Calculated properties

r2SCAN meta-GGA gives hexagonal Al3 Ca1 Zn2 (P6/mmm) a field gradient Vzz (Ca) of 0.71 ×10²¹ V/m², a field gradient's asymmetry (Ca) of 0.00, a quadrupole coupling size (Ca) of 0.702 MHz, a highest NQR line (Ca) of 0.150 MHz, a field gradient Vzz (Zn) of -4.12 ×10²¹ V/m² and a field gradient's asymmetry (Zn) of 0.00.

r²SCAN+rVV10 gives hexagonal Mo1 Se2 Te6 W3 (P-6m2) a field gradient Vzz (Mo) of -5.82 ×10²¹ V/m², a field gradient's asymmetry (Mo) of 0.00, a quadrupole coupling size (Mo) of 3.10 MHz, a highest NQR line (Mo) of 0.929 MHz, a field gradient Vzz (Se) of -11.0 ×10²¹ V/m² and a field gradient's asymmetry (Se) of 0.00.